* AgP2 (#14), ε_biax = -1% in the (100) plane: DFT-PBEsol (remark: without LO-TO splitting) highest zone-center phonon frequency 474 cm-1
* LuAlNb2O8 (#8): DFT (r2SCAN) (remark: without LO-TO splitting) highest zone-center phonon frequency 911 cm-1
* AuSnSb (#156): DFT (r2SCAN) (remark: without LO-TO splitting) highest zone-center phonon frequency 127 cm-1
* ordered Ga0.6Al0.4As0.6P0.4 (#8), +2.25% [001]/[010] shear strain: DFT (r2SCAN) (remark: without LO-TO splitting) highest zone-center phonon frequency 432 cm-1
* TlGeP (P3m1), on the lattice of AlGeP: DFT (r2SCAN) (remark: without LO-TO splitting) highest zone-center phonon frequency 451 cm-1
* SnSeS4 (#10): rVV10 (remark: without LO-TO splitting) highest zone-center phonon frequency 321 cm-1
* Nb5Cu (#65): hybrid DFT (HSE06) (remark: without LO-TO splitting) highest zone-center phonon frequency 240 cm-1
* MnTiF6 (Fm-3m), -2% uniaxial strain along [111]: hybrid DFT (HSE06) (remark: without LO-TO splitting) highest zone-center phonon frequency 665 cm-1
* PrNiSi (#129): SevenNet-0 (machine-learned potential) (remark: without LO-TO splitting) highest zone-center phonon frequency 304 cm-1
* ordered In0.5Al0.5As0.25P0.75 (#156): DFT-PBEsol (remark: without LO-TO splitting) highest zone-center phonon frequency 429 cm-1
* KRb3Pd2H4 (Amm2), -2.4% uniaxial strain along [010], other dimensions held: DFT-PBEsol (remark: without LO-TO splitting) highest zone-center phonon frequency 1704 cm-1
* Cd3Sn3S4Se2 (#156), in the unit cell of Pb3Sn3S4Se2: PET-OMat-S (machine-learned potential) (remark: doubtful: the cells may differ in a second way, such as a distortion that only some of them made, so their differences needn't come from the stated change; without LO-TO splitting) highest zone-center phonon frequency 213 cm-1
* ordered Cd0.25Hg0.75S (#160), under 0.5 GPa pressure: DFT (r2SCAN) (remark: without LO-TO splitting) highest zone-center phonon frequency 291 cm-1
* YScAl2N4 (C2/m), +2.4% biaxial strain in the (010) plane: DFT-PBEsol (remark: without LO-TO splitting) highest zone-center phonon frequency 645 cm-1
* CoNi5 (#65): DFT (r2SCAN) (remark: without LO-TO splitting) highest zone-center phonon frequency 297 cm-1
* BaScSiF (#129), ε_biax = +1.5% in the (100) plane: MACE-MPA-0 (machine-learned potential) (remark: without LO-TO splitting) highest zone-center phonon frequency 287 cm-1